DFT results

Crystal; Symmetry; System; Functional; Remark; Franck–Condon relaxation energy in charge state +1 after a vertical transition from charge state 0 [eV]; Huang-Rhys parameter for charge state +1, from the relaxed geometry of charge state 0; Effective phonon energy ħΩ in charge state +1, along the +1/0 configuration coordinate [meV]; Franck–Condon relaxation energy in charge state 0 after a vertical transition from charge state +1 [eV]; Huang-Rhys parameter for charge state 0, from the relaxed geometry of charge state +1; Effective phonon energy ħΩ in charge state 0, along the +1/0 configuration coordinate [meV]
zinc-blende GaAs; F-43m; Au on Ga's site, net spin 3 μB at charge +1 and 2 μB at charge 0; DD-r2SCAN; "the spin is unsure; such values missed their lab check"; 0.12; 11; 11; 0.13; 11; 11